Formula, Symmetry, Theory, Theoretical largest energy gap near the Fermi level [eV], Theoretical E_gap (HOMO-LUMO) [eV]
LaZr2NbO8, #82, DD-RSH-CAM, 5.921, 5.921